Computed values

| formula | space group | case | method | remark | result | experimental value |
|---|---|---|---|---|---|---|
| orthorhombic Co5Pd3 | Cmmm, #65 | - | r²SCAN | - | volume 13 Å³ per atom | - |
| trigonal Ti4Al2N | P-3m1, #164 | - | SCAN | the magnetic order is undecided | net moment 0.0 μB per atom | - |
| AgInZrTe4 | C2/m | - | r2SCAN+rVV10 | - | energy of formation -0.6 eV per atom | - |
| orthorhombic TaPt2 | Cmcm, #63 | - | r²SCAN | - | net moment 0.0 μB per atom | - |
| monoclinic NiSe | P21/c, #14 | - | r²SCAN | - | density 6.79 g/cm³; cohesive energy 3.91 eV/atom; states at Fermi level 0.654 per eV per atom | NiSe (phase not stated): density = 7.2 g/cm³ (300 K), cohesive energy = 728 kJ/mol (heats of formation) |
| orthorhombic BaYCuO3 | Pnma, #62 | - | r2SCAN+rVV10 | - | energy of formation -2.7 eV per atom | - |
| monoclinic HfFe2Co2Al8 | C2/m, #12 | double counting: fixed, bands: r2scan, kelvin: 600 | r2SCAN+DMFT at 600 K with a fixed double counting, paramagnetic | - | paramagnet's gap by DMFT 0.0 eV; paramagnet's largest lasting local moment along one axis by DMFT 0.86 μB; largest instantaneous local moment along one axis by DMFT 1.82 μB | - |
| tetragonal Fe4Pd | I4/mmm, #139 | - | r²SCAN | - | shear modulus 64 GPa; Young's modulus 172 GPa | - |
| tetragonal AuIn3As2Te2 | P-42m, #111 | - | r²SCAN | - | density 6.23 g/cm³; energy above competing phases 9 meV/atom; cohesive energy 2.97 eV/atom | - |
| Sc2Sn3N4 | P3m1 | no spin | r2SCAN+rVV10 | - | volume 17 Å³ per atom | - |
| Co3CuAl4 | Im-3m | (321) surface | r²SCAN | - | surface energy 2.2 J/m² | - |
| monoclinic Al2WN4 | P21/c, #14 | - | r²SCAN | - | net moment 0.0 μB per atom | - |